DFT results

We ran SevenNet-l3i5 (machine-learned potential) on CaV<sub>2</sub>O<sub>6</sub> [C2/m] ([001] axis strained uniaxially by -0.5%) and found that its E(ε) − E(0) is 0.066 meV per atom and its uniaxial normal stress (compression negative) is -0.256 GPa.

When CdGePAs [R3m] ([0001] axis strained uniaxially by -3%) is calculated with PET-OMAD-S (machine-learned potential), the E(ε) − E(0) is 5.335 meV per atom and the uniaxial normal stress (compression negative) is -2.268 GPa.

We ran PBEsol+D3 on 3R-CuInO<sub>2</sub> (under biaxial strain of +0.8% in the (11-20) plane) and found that its E(ε) − E(0) is 1.417 meV per atom and its average of the two in-plane principal stresses (tension taken as positive) is 2.042 GPa.

When Ba2ZrTiO6 [P4/mmm] (+2.4% uniaxial strain along [001]) is calculated with MACE-MPA-0 (machine-learned potential), the E(ε) − E(0) is 5.628 meV per atom and the uniaxial normal stress (compression negative) is 5.079 GPa.